At the PBEsol ΔSCF on HSE06 geometries level, a Zr atom (bonded to 6 O at 2.04 to 2.43 Å and 1 Zr at 3.28 Å; 2.0 Å from the defect's centre; 4.2 Å into the orthorhombic Hf0.5Zr0.5O2 from the interface) at an O vacancy (charge -2; 5.9 Å into the orthorhombic Hf0.5Zr0.5O2 from the interface) in a stack of orthorhombic-phase (100) Hf0.5Zr0.5O2 on top of a-SiO2 (remark: atoms' shifts narrowly missed their lab check; one small model of the interface; the alloy is an ordered stand-in) shows a defect-induced shift in the Zr 3d binding energy of the same atom of -2.01 eV, a Zr 3d binding-energy shift excluding final-state screening, vs. the same atom with no defect of -1.09 eV and a final-state component of the Zr 3d CLS vs. the same atom in the defect-free cell of -0.92 eV.
At the LAK ΔSCF on r2SCAN geometries level, a Zr atom (bonded to 4 O at 1.99 to 2.34 Å and 1 N at 2.11 Å; bonded to the added N; 2.3 Å into the orthorhombic Hf0.5Zr0.5O2 from the electrode's outer plane that the polarization points away from) at N on O's site (1.8 Å into the orthorhombic Hf0.5Zr0.5O2 from the electrode's outer plane that the polarization points away from) in a stack of orthorhombic Hf0.5Zr0.5O2 between W(001) electrodes (remark: atoms' shifts narrowly missed their lab check; one small model of the interface; without the defect, a final state screened by an electron from the metal, up to 1 eV under the poorly screened one; a final state screened by an electron from the metal, up to 1 eV under the poorly screened one) shows a defect-induced shift in the Zr 3d binding energy of the same atom of 0.53 eV.
At the HSE06 ΔSCF on r2SCAN geometries level, a tantalum dopant on a zirconium site adjacent to a missing oxygen atom in m-zirconium(IV) oxide (charge -3, on the O site with 3 Zr at 2.05 to 2.16 Å, atom: Zr with 6 O at 2.14 to 2.53 Å and 1 Ta at 2.77 Å, 1.9 Å from the defect) (remark: such values missed their lab check, which had only other elements; less sure, as charge may have moved towards the hole) shows a Zr 3d core-level shift relative to the perfect crystal of -3.48 eV.
At the HSE06 ΔSCF on r2SCAN geometries level, a silicon dopant on an aluminum site adjacent to a zirconium dopant on an aluminum site in sapphire (aluminum(III) oxide) (charge 0, atom: Zr with 6 O at 2.04 to 2.18 Å and 1 Si at 2.52 Å, part of the defect) (remark: such values missed their lab check, which had only other elements) shows a Zr 3d XPS chemical shift vs. Zr on the Al site (q = +1) of -2.70 eV.
According to HSE06 ΔSCF, a Zr atom (bonded to 1 H at 1.81 Å and 5 O at 2.06 to 2.31 Å; bonded to the added H; 1.0 Å into the amorphous ZrO2 from the interface) at interstitial H (charge -1; 0.4 Å into the amorphous SiO2 from the interface) in a stack of a-ZrO2/a-SiO2 stack (remark: atoms' shifts narrowly missed their lab check; one small model of the interface; includes a wider rearrangement of the stack) has a defect-induced shift in the Zr 3d binding energy of the same atom of -0.59 eV.
According to PBEsol ΔSCF on r2SCAN geometries, a magnesium dopant on a hafnium site adjacent to a zirconium dopant on a hafnium site in monoclinic hafnium(IV) oxide (charge 0, atom: Zr with 7 O at 2.04 to 2.27 Å, part of the defect) (remark: such values missed their lab check, which had only other elements) has a Zr 3d XPS chemical shift vs. Zr on the Hf site (q = 0) of 0.03 eV.